Computed values

| Formula | Case | Theory | Remark | Result |
|---|---|---|---|---|
| V_O filled by two H in amorphous In-Zn-O, In:Zn = 1:5 | E_F − E_CBM = 0, vs. ½O2 and ½H2 | hybrid DFT (HSE06) | a learned potential made the glass; not checked against measurements | standard deviation of the formation energy over sites, charge state +2 0.42 eV; standard deviation of the formation energy over sites, charge state 0 0.36 eV |
| an O vacancy holding one H in amorphous In-Zn oxide (In:Zn = 5:1) | Fermi level at the conduction band minimum, against ½O2 and ½H2 | DD-PBE0 | a learned potential made the glass; not checked against measurements; some of its traps are shallow in r2SCAN, and may ionise in a larger cell | standard deviation of the formation energy over sites, charge state -1 0.65 eV |
| single Cl-for-O substitution in an amorphous oxide with cation composition In:Ga:Zn = 1:2:1 | E_F − E_CBM = 0, vs. ½Cl2 and ½O2 | DFT (r2SCAN) | a learned potential made the glass; not checked against measurements | standard deviation of the formation energy over sites, charge state +1 0.55 eV |
| substitutional chlorine impurity (Cl_O) in low-density (5.24 g cm⁻³) amorphous InGaZnO4 | E_F − E_CBM = 0, vs. ½Cl2 and ½O2 | DD-PBE0 | a learned potential made the glass; not checked against measurements; some of its traps are shallow in r2SCAN, and may ionise in a larger cell | standard deviation of the formation energy over sites, charge state -1 0.45 eV |
| O_i in a-In-Ga-Zn-O (In:Ga:Zn = 2:1:2) | electron chemical potential at the CBM, ½O2 as the reservoir | HSE06 (relaxed in HSE06) | a learned potential made the glass; not checked against measurements, and a related check on crystals missed | standard deviation of the formation energy over sites, charge state 0 0.20 eV; standard deviation of the formation energy over sites, charge state -1 0.16 eV; standard deviation of the formation energy over sites, charge state -2 0.35 eV |
| Cl on O's site in amorphous In-Zn oxide (In:Zn = 1:2) | Fermi level at the conduction band minimum, against ½Cl2 and ½O2 | HSE06 (relaxed in HSE06) | a learned potential made the glass; not checked against measurements; some of its traps are shallow in r2SCAN, and may ionise in a larger cell | standard deviation of the formation energy over sites, charge state -1 0.93 eV |
| an O vacancy in amorphous In-Ga-Zn oxide (In:Ga:Zn = 3:1:1) | Fermi level at the conduction band minimum, against ½O2 | hybrid DFT (HSE06) | a learned potential made the glass; not checked against measurements; some of its traps are shallow in r2SCAN, and may ionise in a larger cell | standard deviation of the formation energy over sites, charge state 0 0.43 eV |
| H at an O vacancy site in amorphous Ga Zn oxide with Ga and Zn in the atomic ratio 5:1 | E_F − E_CBM = 0, vs. ½O2 and ½H2 | HSE06 (relaxed in HSE06) | a learned potential made the glass; not checked against measurements | standard deviation of the formation energy over sites, charge state +1 0.41 eV; standard deviation of the formation energy over sites, charge state -1 0.42 eV |
| interstitial H in amorphous Ga2O3 | Fermi level at the conduction band minimum, against ½H2 | HSE06 (relaxed in HSE06) | a learned potential made the glass; not checked against measurements | standard deviation of the formation energy over sites, charge state +1 0.19 eV; standard deviation of the formation energy over sites, charge state -1 0.35 eV; std. dev. of ΔE_f among defect sites (charge state -1, only hydride sites kept at -1) 0.36 eV |
| H interstitial in an amorphous In-Ga mixed oxide (In:Ga = 1:1 by moles of metal) | electron chemical potential at the CBM, ½H2 as the reservoir | HSE06 (relaxed in HSE06) | a learned potential made the glass; not checked against measurements | standard deviation of the formation energy over sites, charge state +1 0.24 eV; std. dev. of ΔE_f among defect sites (charge state -1, only hydride sites kept at -1) 0.23 eV |
| F on O's site in amorphous In-Ga-Zn oxide (In:Ga:Zn = 2:3:1) | Fermi level at the conduction band minimum, against ½F2 and ½O2 | hybrid DFT (HSE06) | a learned potential made the glass; not checked against measurements | standard deviation of the formation energy over sites, charge state +1 0.47 eV |
| H interstitial in an amorphous In-Zn mixed oxide (In:Zn = 1:1 by moles of metal) | electron chemical potential at the CBM, ½H2 as the reservoir | hybrid DFT (HSE06) | a learned potential made the glass; not checked against measurements; some of its traps are shallow in r2SCAN, and may ionise in a larger cell | standard deviation of the formation energy over sites, charge state -1 0.55 eV; std. dev. of ΔE_f among defect sites (charge state -1, only hydride sites kept at -1) 0.36 eV |
| O vacancy holding two H in amorphous In-Ga-Zn oxide (In:Ga:Zn = 4:2:3) | E_F − E_CBM = 0, vs. ½O2 and ½H2 | DFT (r2SCAN) | a learned potential made the glass; not checked against measurements | standard deviation of the formation energy over sites, charge state +2 0.30 eV; standard deviation of the formation energy over sites, charge state 0 0.34 eV |
| F_i in a-In-Ga-Zn-O (In:Ga:Zn = 3:1:2) | electron chemical potential at the CBM, ½F2 as the reservoir | hybrid DFT (HSE06) | a learned potential made the glass; not checked against measurements | standard deviation of the formation energy over sites, charge state -1 0.29 eV |
| F on O's site in amorphous In-Zn oxide (In:Zn = 1:3) | Fermi level at the conduction band minimum, against ½F2 and ½O2 | HSE06 (relaxed in HSE06) | a learned potential made the glass; not checked against measurements; the sites that gave a value needn't be typical; some sites trap no further electrons; some of its traps are shallow in r2SCAN, and may ionise in a larger cell | standard deviation of the formation energy over sites, charge state -1 0.80 eV |
| Cl interstitial in an amorphous In-Ga mixed oxide (In:Ga = 1:2 by moles of metal) | electron chemical potential at the CBM, ½Cl2 as the reservoir | DFT (r2SCAN) | a learned potential made the glass; not checked against measurements | standard deviation of the formation energy over sites, charge state -1 0.18 eV |
| H_O (one H on an O site) in amorphous In-Ga-Zn oxide with In:Ga:Zn = 10:1:1 | E_F − E_CBM = 0, vs. ½O2 and ½H2 | DD-PBE0 | a learned potential made the glass; not checked against measurements | standard deviation of the formation energy over sites, charge state +1 0.31 eV |
| H at an O vacancy site in amorphous In Ga oxide with In and Ga in the atomic ratio 1:5 | E_F − E_CBM = 0, vs. ½O2 and ½H2 | DFT (r2SCAN) | a learned potential made the glass; not checked against measurements; some of its traps are shallow in r2SCAN, and may ionise in a larger cell | standard deviation of the formation energy over sites, charge state -1 0.38 eV |
| single F-for-O substitution in an amorphous oxide with cation composition In:Ga:Zn = 5:1:6 | E_F − E_CBM = 0, vs. ½F2 and ½O2 | DD-PBE0 | a learned potential made the glass; not checked against measurements; some sites trap no further electrons; some of its traps are shallow in r2SCAN, and may ionise in a larger cell | standard deviation of the formation energy over sites, charge state -1 0.59 eV |
| N on O's site in amorphous In-Ga-Zn oxide (In:Ga:Zn = 2:1:1) | Fermi level at the conduction band minimum, against ½N2 and ½O2 | hybrid DFT (HSE06) | a learned potential made the glass; not checked against measurements, and a related check on crystals missed; a single hole may be bound too weakly | standard deviation of the formation energy over sites, charge state 0 0.22 eV |
| an O vacancy in amorphous In-Ga-Zn oxide (In:Ga:Zn = 5:1:3) | Fermi level at the conduction band minimum, against ½O2 | DD-PBE0 | a learned potential made the glass; not checked against measurements | standard deviation of the formation energy over sites, charge state +2 0.56 eV |
| single N-for-O substitution in an amorphous oxide with cation composition In:Ga:Zn = 2:2:1 | E_F − E_CBM = 0, vs. ½N2 and ½O2 | HISS | a learned potential made the glass; not checked against measurements, and a related check on crystals missed | standard deviation of the formation energy over sites, charge state +1 0.47 eV; standard deviation of the formation energy over sites, charge state -1 0.33 eV |
| V_O filled by two H in amorphous Ga-Zn-O, Ga:Zn = 2:1 | E_F − E_CBM = 0, vs. ½O2 and ½H2 | DD-PBE0 | a learned potential made the glass; not checked against measurements | standard deviation of the formation energy over sites, charge state +2 0.62 eV; standard deviation of the formation energy over sites, charge state 0 0.25 eV |
| H_O (one H on an O site) in amorphous In-Ga-Zn oxide with In:Ga:Zn = 1:4:1 | E_F − E_CBM = 0, vs. ½O2 and ½H2 | DD-PBE0 | a learned potential made the glass; not checked against measurements; some of its traps are shallow in r2SCAN, and may ionise in a larger cell | standard deviation of the formation energy over sites, charge state -1 0.42 eV |
| an O vacancy in amorphous In-Ga-Zn oxide (In:Ga:Zn = 4:1:1) | Fermi level at the conduction band minimum, against ½O2 | HSE06 (relaxed in HSE06) | a learned potential made the glass; not checked against measurements | standard deviation of the formation energy over sites, charge state +2 0.57 eV |
| O vacancy holding two H in amorphous In-Ga-Zn oxide (In:Ga:Zn = 1:3:2) | E_F − E_CBM = 0, vs. ½O2 and ½H2 | HSE06 (relaxed in HSE06) | a learned potential made the glass; not checked against measurements | standard deviation of the formation energy over sites, charge state +2 0.49 eV; standard deviation of the formation energy over sites, charge state 0 0.28 eV |
| Cl on O's site in amorphous In-Ga-Zn oxide (In:Ga:Zn = 1:1:4) | Fermi level at the conduction band minimum, against ½Cl2 and ½O2 | DD-PBE0 | a learned potential made the glass; not checked against measurements | standard deviation of the formation energy over sites, charge state +1 0.68 eV |
| N_O defect in a-Ga-Zn-O (Ga/Zn = 1/5) | E_F − E_CBM = 0, vs. ½N2 and ½O2 | hybrid DFT (HSE06) | a learned potential made the glass; not checked against measurements, and a related check on crystals missed; a single hole may be bound too weakly | standard deviation of the formation energy over sites, charge state 0 0.18 eV |
| oxygen vacancy in amorphous indium–gallium–zinc oxide (In:Ga:Zn atomic ratio 3:2:1) | electron chemical potential at the CBM, ½O2 as the reservoir | HSE06 (relaxed in HSE06) | a learned potential made the glass; not checked against measurements | standard deviation of the formation energy over sites, charge state +2 0.57 eV |
| H interstitial in an amorphous Ga-Zn mixed oxide (Ga:Zn = 1:2 by moles of metal) | electron chemical potential at the CBM, ½H2 as the reservoir | DFT (r2SCAN) | a learned potential made the glass; not checked against measurements | standard deviation of the formation energy over sites, charge state +1 0.23 eV; std. dev. of ΔE_f among defect sites (charge state -1, only hydride sites kept at -1) 0.27 eV |
| F on O's site in amorphous In2O3 | Fermi level at the conduction band minimum, against ½F2 and ½O2 | hybrid DFT (HSE06) | a learned potential made the glass; not checked against measurements; some sites trap no further electrons | standard deviation of the formation energy over sites, charge state +1 0.34 eV |
| Cl on O's site in amorphous In-Zn oxide (In:Zn = 2:1) | Fermi level at the conduction band minimum, against ½Cl2 and ½O2 | hybrid DFT (HSE06) | a learned potential made the glass; not checked against measurements; the sites that gave a value needn't be typical; some sites trap no further electrons; some of its traps are shallow in r2SCAN, and may ionise in a larger cell | standard deviation of the formation energy over sites, charge state -1 0.75 eV |